First-principles data

When triclinic Li2AgIrCl8 [P-1] is calculated with hybrid DFT (HSE06), the calculated direct band gap is 0.22 eV.
When tetragonal RbLaCr2O8 [P4/nnc] is calculated with hybrid DFT (HSE06), the calculated direct band gap is 3.83 eV and the calculated Eg (with SOC) is 3.83 eV.